Simulation summary

Q: What does r2SCAN give for HfTi3N4 (C2/m) (+3% biaxial strain in the (001) plane)?
A: The length of lattice vector a is 10.40 Å, the lattice parameter b is 3.147 Å, the lattice parameter c is 5.219 Å, the ρ is 7.467 g/cm^3, the mean distance to the closest neighbouring atom is 2.123 Å and the minimum distance from N to its nearest neighbors is 2.085 Å.